{"compound": "InGaZnO4", "space_group": "P2/m", "system": "N on O's site next to N on O's site, Ga and Zn ordered in rows, charge +1, Ci but nearly C2h symmetry", "method": "HSE06 at r2SCAN's lattice", "remark": "the defect has a further local mode, which wasn't calculated", "length of the defect's N-N bond [Å]": 1.393}
{"compound": "gas-phase reaction [VI4]2 → 2 VI4", "method": "ωB97M-V//PBE0-D3(BJ)", "remark": "not checked against measurements; a ground state's spin is unsure; the dimer is a loose pair", "298 K dissociation enthalpy [kJ/mol]": 21.3, "Δ_rG (298 K, 1 bar) [kJ/mol]": -33, "Δ_rG (500 K, 1 bar) [kJ/mol]": -74, "Δ_rG (700 K, 1 bar) [kJ/mol]": -117}
{"compound": "the reaction CH* + O* → OH* + C* on Mo(110)", "method": "rev-vdW-DF2", "C-H bond length in the transition state (breaking bond) [Å]": 1.56, "d(H–O) at the transition state for the incipient bond [Å]": 1.24, "TS imaginary mode frequency with a frozen slab (absolute value) [1/cm]": 1509, "Bader charge on the adsorbate in the transition state (net) [e]": -1.85, "ΔZPE‡ (forward) [eV]": -0.12}
{"compound": "phosphosilicate glass (P/Si molar ratio 0.125, simulated as Si₃₂P₄O₇₄)", "system": "one CH4 molecule, transition-state structure in a ring of 9 Si, 1 P and 10 O atoms at the bottleneck of a single cell, with a closest contact of 2.01 Å (H–O), centered 2.23 Å from the nearest atom in the unperturbed amorphous network", "method": "r2SCAN+rVV10", "remark": "the glass is a bond-switching model", "sum of the net Bader charges of the molecule's atoms [e]": 0.01, "maximum intramolecular bond distance [Å]": 1.089, "max. atomic displ. (host atoms) [Å]": 0.71, "E_strain (glass) [eV]": 0.66}
{"compound": "gaseous TeOF4", "system": "name: tetrafluorooxotellurium", "method": "ωB97M-V without VV10//ωB97X-D3(BJ)", "permanent electric dipole moment [D]": 0.97}
{"compound": "OSG (SiCOH) with two methyl groups per three Si atoms (modeled as Si₂₇C₁₈O₄₅H₅₄)", "system": "reaction Si-O + HF → Si-F + H-O of one molecule with one Si-O bond, single typical site: bond length 1.61 Å, Si under attack with 4 O neighbors, departing O with 2 Si neighbors and a bond angle of 145°", "method": "r2SCAN+rVV10", "remark": "not checked against measurements; the glass is a bond-switching model", "reactant complex energy with respect to the isolated molecule and the empty glass [eV]": -0.48}
{"compound": "dissociative electron attachment to gas-phase GeFI₃ yielding GeFI₂⁻ + I", "method": "PBE0-D3(BJ)//ωB97X-D3(BJ)", "remark": "not checked against measurements", "thermodynamic threshold energy at 0 K [eV]": -1.28}
{"compound": "one Ga interstitial in FSG (SiOF) with 7% F", "system": "charge state +1, E_F at midgap, averaged over the lowest-energy site of each cell", "method": "r2SCAN+rVV10 on r2SCAN geometries", "remark": "not checked against measurements; the glass is a bond-switching model", "insertion energy relative to bulk Ga [eV]": 0.85, "solution energy relative to an isolated Ga atom [eV]": -2.18}
{"compound": "addition channel of the gas-phase WOF₄ + HI reaction leading to W(OH)F₄I", "method": "ωB97X-D3(BJ)", "r_H–I (broken bond, product geometry) [Å]": 3.34, "residual H···I Mayer bond order in the product after cleavage of that bond": 0.00, "product W-I bond length (bond formed by the reaction) [Å]": 2.65, "Mayer bond order between the newly bonded W and I atoms in the product": 1.11, "product H-O bond length (bond formed by the reaction) [Å]": 0.96, "Mayer bond order between the newly bonded H and O atoms in the product": 0.92}
{"compound": "otherwise H-covered Si(110)", "system": "reaction GeH4(g) → GeH3* + H* (dissociative adsorption) at two bonded surface atoms (bare Ge and bare Ge), 1.25 nm² cell", "method": "HSE06-D3(BJ)//r2SCAN+rVV10", "remark": "r2SCAN+rVV10 missed its lab check on barriers", "energy barrier measured from the adsorbed state [eV]": 0.81, "apparent activation energy (TS relative to the separated reactants) [eV]": 0.35, "energy barrier of the reverse step [eV]": 2.34, "maximum uphill energy along the reaction pathway, from any state to any later one [eV]": 0.81}
{"compound": "TiN(001)/a-HfO₂/TiN(001) stack", "system": "Ti atom (bonded to 5 N at 2.03 to 2.12 Å; 2.2 Å from the defect's centre; 2.1 Å into the electrode from the electrode's outer plane) at an N vacancy (4.2 Å into the electrode from the electrode's outer plane) in a stack", "method": "LAK ΔSCF on r2SCAN geometries", "remark": "atoms' shifts narrowly missed their lab check; one small model of the interface; the stack has a lower, rebuilt form", "defect-induced shift in the Ti 2p binding energy of the same atom [eV]": -0.25}
{"compound": "hydrolytic cleavage of the silicon–germanium bond of the SiGe model compound Si(GeH₃)(OH)₂-GeH₃ facilitated by aqueous H₃PO₄", "system": "extra explicit waters: 3, etchant: 1 M, mechanism: associative", "method": "LC-ωPBE-D3(BJ)/SMD//B3LYP-D4", "remark": "this method missed its lab check", "Gibbs free energy change from the separated reactants to the product complex at 25 °C [kJ/mol]": -70.6}
{"compound": "free-standing 1T-ZrSe₂ monolayer with C at the Se site", "method": "HSE", "remark": "depends on the cell's size; such values missed their lab check", "(2+/0) CTL above the VBM [eV]": 0.20, "(2+/0) CTL below the CBM [eV]": 1.00, "position of the +2/0 defect transition level relative to E_vac [eV]": -5.98, "(0/2-) CTL above the VBM [eV]": 0.52, "(0/2-) CTL below the CBM [eV]": 0.68, "position of the 0/-2 defect transition level relative to E_vac [eV]": -5.66}
{"compound": "amorphous Al₂O₃ film surface with an areal OH density of 7.2/nm²", "system": "reaction O-[C3H9Si]* + AlMe2(OiPr) → O-AlMe(OiPr)* + [C3H9Si]Me (AlMe2(OiPr) = isopropoxodimethylaluminium) at a full inhibitor layer of (dimethylamino)trimethylsilane (bound by SiMe3(NMe2) + H* → SiC3H9* + C2H7N; 2.7 per nm²), surface cell area 1.11 nm²", "method": "optB88-vdW//r2SCAN+rVV10", "remark": "not checked against measurements; one patch of a glass that a learned potential made; the slab has a lower form", "apparent barrier (transition state vs. separated reactants) [eV]": 0.14, "reaction barrier from the adsorbed state [eV]": 1.51, "reaction energy with the products still adsorbed, referenced to the separated reactants [eV]": -0.94, "energy of the separated products relative to the separated reactants [eV]": -0.51}
{"compound": "RuO₄ adsorbed on bare rutile-phase TiO₂(110)", "system": "adsorbed as the whole molecule, 0.87 per square nanometre", "method": "r2SCAN+rVV10", "deformation energy of the substrate [eV]": 0.08, "distortion energy of the adsorbate, E_dist,ads [eV]": 0.02, "interaction energy (E_int) of the distorted fragments, adsorbate and surface [eV]": -1.15, "ΔE_c,nl on adsorption (nonlocal dispersion term) [eV]": -0.37, "zero-point vibrational energy difference upon adsorption [eV]": 0.02, "highest normal-mode wavenumber of the adsorbate in the harmonic approximation [1/cm]": 998}
{"compound": "pristine W(110)", "system": "(cyclopentadienyl)tris(dimethylamido)hafnium adsorbed on a full inhibitor layer of trimethylamine (bound by NMe3 → C3H8N* + ½ H2; 3.4 per nm²), less one molecule per cell,, surface cell area 1.48 nm²", "method": "transition-state theory on rev-vdW-DF2//r2SCAN+rVV10", "remark": "not checked against measurements; with estimated vibrations", "Arrhenius desorption activation energy of the intact molecule at 250 °C [eV]": 0.81, "150 °C rate constant for desorption as the intact molecule, as log10(k/s⁻¹)": 9.4, "250 °C rate constant for desorption as the intact molecule, as log10(k/s⁻¹)": 11.3, "350 °C rate constant for desorption as the intact molecule, as log10(k/s⁻¹)": 12.5}
{"compound": "am-HfO₂ with a surface OH concentration of 6.7 per nm²", "system": "Cl atom (bonded to Ta, and to Hf of the surface) of intact adsorbed TaCl5, at a coverage of 0.84/nm²", "method": "PBEsol ΔSCF on r2SCAN+rVV10 geometries", "remark": "its lab check passed, but had no case like this; one small patch, and a learned potential made the glass; a bond of the surface opens", "Cl 2p3/2 BE (vs. E_vac of the adsorbate-free surface, one-point calibration to experiment) [eV]": 203.31}
{"compound": "free-standing (112) slab of tetragonal (P42/nmc) ZrO₂ with 8 cation layers", "system": "top and bottom surfaces each with 3 NH₃ added per 37 Å², Miller indices of the 3.6 × 3.6 × 5.2 Å cell", "method": "r2SCAN on r2SCAN+rVV10 geometries", "remark": "not checked against measurements", "relative energy of the parent bulk polymorph, referenced to bulk monoclinic P21/c [meV per cation]": 79.8}
{"compound": "gas-phase dissociative electron attachment e⁻ + C3H6 → allyl⁻ + H", "system": "parent molecule: propene, allyl: allyl radical", "method": "B2GP-PLYP-D3(BJ)//ωB97X-D3(BJ)", "remark": "not checked against measurements", "thermodynamic threshold energy at 0 K [eV]": 3.18}
{"compound": "SiO₂(101) surface (α-cristobalite) bearing 4.9 OH/nm² as single silanols", "system": "reaction O-H* + MoOCl4 → O-MoCl4(OH)* (addition across a double bond), 1.63 nm² supercell", "method": "transition-state theory on r2SCAN+rVV10", "remark": "not checked against measurements; a higher saddle may lie on the way", "log10 of the surface reaction rate constant in s⁻¹, starting from the adsorbed state, at 300 °C": 3.0, "log10 of the surface reaction rate constant in s⁻¹, starting from the adsorbed state, at 400 °C": 4.4}
{"compound": "dissociation of adsorbed SiH₂I₂ into adsorbed SiHI₂ and adsorbed H on the Ru/Si-terminated (110) surface of CsCl-type RuSi", "method": "optB88-vdW//rev-vdW-DF2", "remark": "not checked against measurements", "Δ_rE for separately adsorbed species [eV]": -0.54}
{"compound": "bilayer-stepped 4H-SiC(0001̄), otherwise H-saturated", "system": "reaction C3H8(g) → CH(CH3)2* + H* (dissociative adsorption; CH(CH3)2 goes to the Si atom and H to the C atom) at an atom of a step's edge and a top atom bonded to it (bare Si and bare C), 2.62 nm² supercell", "method": "r2SCAN+rVV10", "transition-state interatomic distance of the C–Si bond made in the reaction [Å]": 2.45, "transition-state interatomic distance of the H–C bond made in the reaction [Å]": 1.55, "transition-state interatomic distance of the C–H bond broken in the reaction [Å]": 1.35, "lower limit of the transition-state imaginary frequency [1/cm]": 1381}
{"compound": "SiHCl₃* dissociation into SiCl₃* and H* on the Si-terminated (112) surface of tetragonal MoSi₂ with 12.1 preadsorbed O atoms per nm²", "system": "supercell area of 1.24 nm²", "method": "rev-vdW-DF2", "remark": "not checked against measurements; the surface itself rearranges; the layer rearranges into a lower form than its reference; the layer has a lower arrangement that the search missed; may include a further rebuilding of the surface", "Δ_rE for separately adsorbed species [eV]": -0.36}
{"compound": "gaseous RuF4", "system": "name: ruthenium tetrafluoride", "method": "ωB97M-V//ωB97X-D3(BJ)", "remark": "not checked against measurements; a ground state's spin is unsure", "adiabatic ionization energy [eV]": 11.58}